amorphous SiO2 with 4.1 OH groups per square nanometer, reaction O-H* + (O)2InMe* → (O)3In* + CH4 (later ligand exchange; following O-H* + InMe3 → O-InMe2* + CH4 and then O-H* + O-InMe2* → (O)2InMe* + CH4; the grafted In is bonded to two O of the surface), A = 1.45 nm² per surface cell
functional: r2SCAN+rVV10
remark: may be largely strain; one patch of a glass that a learned potential made
length of the new In-O bond in the product: 2.01 Å

hydroxylated rutile SnO2(110) with terminal OH at 4.7 nm⁻² and bridging OH at 4.7 nm⁻², reaction O-H* + In(NMe2)3 → O-In(NMe2)2* + HNMe2 (first ligand exchange), A = 1.29 nm² per surface cell
functional: r2SCAN+rVV10
remark: sensitive to the slab's thickness
length of the new In-O bond in the product: 2.13 Å